Computed values

HSE06 run on FeCo5Al4 (P4/mmm) finished: net magnetization = 0.61 μB per atom
LDA run on Cr23C6 (Fm-3m), point defect Be_{Cr} (12-fold site), site fraction 1/23 (remark: doubtful: it includes the strain energy of another functional's geometry) finished: energy of substitution = -0.87 eV
r²SCAN run on stannite-type Cu2CdSiTe4, point defect Re_{Cd}, site fraction 1/4 (remark: doubtful: the k-mesh, or the interpolation on it, may be too coarse) finished: doped-site bond distance d_avg, averaged over the 4 nearest neighbours = 2.593 Å, change in cell volume per atom = -1.300 %
PBEsol run on CaPd3S4 (Pm-3n), point defect N_{S}, site fraction 1/16 (remark: doubtful: the moment doesn't fit the electron count, so bands are partly filled on this k-mesh) finished: total spin magnetic moment of the cell = 0.852 μ_B, maximum site-projected spin moment = 0.392 μ_B
MACE-MPA-0 (machine-learned potential) run on SrTlO2Br (P21/m), (010) surface plane, 4.4 Å thin film finished: surface energy per unit area = 0.35 J m-2
r2SCAN+D3(BJ) run on Sn3ZnO4 (Amm2), point defect Cd_{Zn} (site 1 of 2), site fraction 1/4 finished: energy of substitution = 0.31 eV
PBEsol+SOC run on VPd2NiGe2 (P21/m), (001) surface plane, 7.2 Å thin film finished: density of states within about 0.2 eV of the Fermi energy = 0.712 states/eV per atom, maximum site-projected spin moment = 1.564 μ_B, maximum magnitude of the site-projected orbital moment = 0.025 μ_B
vdW-DF-cx run on Y3CoTe (P21/m), (010) surface, 5.8 Å film finished: density of states within about 0.2 eV of the Fermi energy = 0.971 states/eV per atom
MACE-MPA-0 (machine-learned potential) run on PbAl2TiO6 (C2/c) finished: enthalpy of formation = -2.75 eV/atom
PBEsol+D3(BJ)-ATM run on LaAlO3 (I4/mcm), Ba substituting for La, 12.5% Ba finished: computed largest E_g near the Fermi energy = 3.694 eV, computed ε(lowest unoccupied) − ε(highest occupied) = 0.000 eV; vs experiment: undoped LaAlO3 (perovskite, R-3c): band gap = 5.6 eV
PET-OMat-S+D3(BJ) (machine-learned potential) run on CsCl-type BeTi, point defect Ti_{Be}[0], Be-rich environment, 64 atoms per supercell finished: defect formation enthalpy ΔH_f = 1.75 eV
LDA run on Mn3Ga2Al2, slab cut parallel to the (100) plane, ~8 Å thick, indexed on the ordered crystal's axes finished: computed band gap = 0.00 eV
HSE06 run on Pb4GeTe5 (R-3m), (11-20) surface plane, 6.7 Å thin film finished: electron affinity = 4.33 eV
PET-MAD-S 1.6 (machine-learned potential) run on Mg2LaAu4Zn (R-3m), (10-10) surface plane, 6.5 Å thin film finished: surface energy per unit area = 1.11 J m-2
HSEsol run on MnRhTe (F-43m), (110) surface plane, 4.3 Å thin film (remark: doubtful) finished: workfunction = 4.42 eV
r²SCAN run on TiPdNiGa (F-43m), point defect Ni_{Ti}[0], simulation box of 32 atoms finished: mean outward displacement of first-shell atoms from the defect site = 0.004 Å, max. displacement of host atoms = 0.030 Å